Simulation summary

When Ce incorporated on the Ca sublattice (Ce_Ca) in Ca2LaNbO6 in Pc (Wyckoff position 2a (0.23, 0.25, 0.75)) is calculated with r²SCAN with HSE06 band edges (remark: further charges may be stable), the (+2/+1) defect level above the top of the valence band is 3.49 eV and the (+2/+1) defect level below the bottom of the conduction band is 1.61 eV. When C on O's site next to interstitial F in α-quartz SiO2 in P3221 is calculated with DFT-r2SCAN (remark: C_O–F_i can rearrange into a lower defect; F_i can rearrange into a lower defect), the complex binding energy for (C_O-F_i)[+1] from C_O[+2] + F_i[-1] (energy released on pairing) is 4.99 eV, the complex binding energy for (C_O-F_i)[0] from C_O[0] + F_i[0] (energy released on pairing) is 4.18 eV and the complex binding energy for (C_O-F_i)[-1] from C_O[0] + F_i[-1] (energy released on pairing) is 0.74 eV. We ran r²SCAN+rVV10 on Y2FeCo in R3m and found that its closest Fe–Co contact distance is 2.22 Å, its closest Y–Co contact distance is 2.91 Å and its closest Y–Fe contact distance is 2.91 Å. We ran r²SCAN with HSE06 band edges on an As monovacancy (V_As) in Be2Sn2As3P in C2 (2a site (0, 0.8, 0), most favorable growth conditions for the defect) and found that its ΔEf(q = +1) with the Fermi energy at the VBM is 1.11 eV, its ΔEf(q = 0) with the Fermi energy at the VBM is 1.68 eV and its ΔEf(q = -1) with the Fermi energy at the VBM is 2.56 eV. We ran r²SCAN with HSE06 band edges on Pm on Mg's site in MgSe2O5 in Pbcn (in the growth that favours it most) (remark: further charges may be stable) and found that its defect formation energy at mid-gap is 1.72 eV. When a Zr5NiSb3(0001) slab in P6_3/mcm (terminated by ZrNi (out of Zr2Ni) over Zr3Sb3) is calculated with DFT-r2SCAN, the E_vac − EF is 3.43 eV. When the dilute limit of Mn doping in Y3Ag2Al7 in R-3m is calculated with DFT-r2SCAN (remark: it replaces Ag), the enthalpy of solution at saturation is 0.28 eV, the ΔV is -1.7 Å³ per solute atom and the solute magnetic moment is 3.6 μB. We ran r²SCAN with HSE06 band edges on a native Ca interstitial (Ca_i) in two-layer pseudowollastonite (calcium metasilicate) and found that its number of unpaired electrons per defect of charge +2 is 0.00, its number of unpaired electrons per defect of charge +1 is 1 and its number of unpaired electrons per defect of charge 0 is 0.00.